Sb₂AsS₂ (C2/m, no. 12), Pb_As, site fraction 1/6 by SOGGA (remark: doubtful: it includes the strain energy of another functional's geometry) -> substitution energy E_sub 0.93 eV